Simulation summary

1. AlKSiO$_{4}$ (space group I$\bar{4}$, tetragonal): vdW-DF-cx energy of formation -2.82 eV per atom [experiment: K2Al2Si2O8 (phase not stated): formation enthalpy -1013.4 kcal/mol (298 K)]
2. RhTiZr (space group P4/nmm, tetragonal): HSE06 computed band gap 0.00 eV
3. Zn$_{2}$Fe (space group Cmcm, orthorhombic): rMS-RPBEl computed band gap 0.00 eV
4. PdRhBa$_{2}$ (space group R3m, rhombohedral): HSE06 lowest optical phonon at the zone centre (negative if imaginary) 46.64 cm⁻¹
5. TiWC (space group I41md): HSE06 density of states within about 0.4 eV of the Fermi level 0.294 states/eV per atom
6. ZnCdMg$_{2}$O$_{4}$ (space group R$\bar{3}$m, rhombohedral), at 10 GPa: PBEsol volume 9.8 Å³ per atom
7. wulfenite (PbMoO4) (space group I41/a), at 6 GPa: HSE06 computed smallest direct gap 3.475 eV
8. KAgH$_{2}$ (space group R3m, rhombohedral): r2SCAN+D4 energy of formation 0.23 eV per atom
9. Mg2V2O7 (space group P-1), -3% biaxial strain in the (010) plane, other dimensions held: r2SCAN mean distance to the nearest neighbour 1.747 Å, shortest distance from O to its first shell of neighbours 1.631 Å, longest distance from O to its first shell of neighbours 1.805 Å
10. Al$_{2}$RbKSe$_{4}$ (space group Pm, monoclinic): PBEsol computed band gap 2.53 eV
11. WC-type MoC, biaxial ε$_{∥}$ = -2%, (0001) plane: AM05 density of states within about 0.2 eV of the Fermi level 0.209 states/eV per atom, mean Fermi velocity 5.631 10⁵ m/s, energy relative to the unstrained cell 21.99 meV/atom, mean in-plane stress, positive in tension -17.59 GPa
12. RhNb (space group Pm$\bar{3}$m, cubic): r2SCAN density 10.14 g/cm³, mean distance to the nearest neighbour 2.751 Å, lattice constant a 3.177 Å, mean distance from the Nb site to its 8 nearest neighbours 2.751 Å
13. Zn$_{4}$MgSe$_{2}$Te$_{3}$ (space group R3m, rhombohedral), +1% [1$\bar{1}$00] uniaxial strain: PBEsol (remark: without LO-TO splitting) top optical phonon 300 cm⁻¹
14. Mg$_{4}$SO$_{3}$ (space group Amm2, orthorhombic): r2SCAN static permittivity 6.5
15. ordered PbSe$_{0.75}$S$_{1.25}$ (space group Cm, monoclinic): HSE06 (remark: doubtful) computed band gap 0.52 eV
16. ZrSe2S6 (space group C2/m): rVV10 (remark: without LO-TO splitting) top optical phonon 321 cm⁻¹
17. Sr3Bi2O4Te2 (space group R-3m): HISS computed band gap 1.65 eV
18. Pb$_{3}$SnCo$_{2}$ (space group Fmm2, orthorhombic): LDA bulk modulus 101 GPa
19. Ru2AlSi (space group Fm-3m): RPA@r2SCAN energy of formation -0.67 eV per atom
20. Ta$_{2}$CAs (space group R3m, rhombohedral): r2SCAN resistivity from phonons at 300 K (in the basal plane) 24.13 μΩ cm, resistivity from phonons at 300 K (along c) 19.96 μΩ cm, electron-phonon coupling constant λ 0.740, electrons' mean free path at 300 K 5.114 nm
21. Al$_{4}$NbZr (space group F$\bar{4}$3m, cubic), biaxial ε$_{∥}$ = +1%, (001) plane: r2SCAN+rVV10 density of states within about 0.2 eV of the Fermi level 0.367 states/eV per atom, energy relative to the unstrained cell 3.209 meV/atom, mean in-plane stress, positive in tension 3.047 GPa
22. V$_{2}$Zn$_{3}$O$_{8}$ (space group P$\bar{1}$, triclinic), at 10 GPa: r2SCAN longest distance from V to its first shell of neighbours 1.728 Å, change in volume -14.49 %
23. SnPb$_{2}$STe$_{2}$ (space group P3m1, trigonal), biaxial ε$_{∥}$ = +0.8%, (0001) plane: PET-OMat-S (machine-learned potential) (remark: without LO-TO splitting) top optical phonon 165 cm⁻¹
24. ordered Mg$_{0.5}$Hg$_{0.5}$S (space group I4$_{1}$/amd, tetragonal): LDA density of states within about 0.2 eV of the Fermi level 0.142 states/eV per atom
25. Co2NiAl (space group P4/mmm), -2% uniaxial strain along [110]: HSE06 net moment 0.84 μB per atom
26. rhombohedral Bi2Se3 (space group R-3m), +2.4% uniaxial strain along [11-20]: PET-OMAD-S+D3(BJ) (machine-learned potential) lowest optical phonon at the zone centre (negative if imaginary) 41.06 cm⁻¹
27. Sn$_{2}$Au (space group Pnnm, orthorhombic), biaxial ε$_{∥}$ = +1.5%, (010) plane: r2SCAN lattice constant a 5.525 Å, lattice constant b 6.868 Å, lattice constant c 4.065 Å, density 9.352 g/cm³, mean distance to the nearest neighbour 2.741 Å, shortest distance from Au to its first shell of neighbours 2.741 Å [experiment: unstrained Sn2Au (ε, orthorhombic, Pbca): density 10.07 g/cm³]
28. Hg$_{4}$SSe$_{2}$Te (space group Cmmm, orthorhombic), in the unit cell of Eu$_{4}$SSe$_{2}$Te: LDA+U computed band gap 0.00 eV
29. Pd$_{2}$Nb (space group Immm, orthorhombic), biaxial ε$_{∥}$ = -1%, (100) plane: OFR2 computed band gap 0.00 eV
30. BiTl$_{3}$Te$_{4}$ (space group I4/mmm, tetragonal): WC density of states within about 0.2 eV of the Fermi level 0.502 states/eV per atom
31. SrMgZn2Ga (space group Imm2): WC density of states within about 0.2 eV of the Fermi level 0.533 states/eV per atom
32. GePb$_{2}$ (space group P3m1, trigonal): PBEsol bulk modulus 36 GPa